Calculated properties

With r²SCAN+rVV10, we obtain for an F atom (bonded to Ti of the surface; one of 2 alike) of reacted NF3 (split into NO (with O from the slab, with no bond to the surface) and 3 × F (on Ti)) on surface-hydroxylated anatase TiO2(001) (4.7 OH_t/nm²) (surface coverage 0.78 nm⁻²) (remark: the real surface's full reconstruction is left out; other products may be lower) a bond length F-Ti (to the surface) of 1.87 Å and a height above the adsorbate-free surface's top heavy atom of 0.3 Å.